Computed values

When LaAs₂AlO₆ [R3, #146] (at 7.5 GPa) is calculated with PET-OMat-S (machine-learned potential), the volume is 12.6 Å³/atom.

We ran rVV10 on InSbSe3 [R3m] (+1.5% biaxial strain in the (0001) plane) and found that its lowest optical phonon at the zone centre (negative if imaginary) is 43.79 cm⁻¹.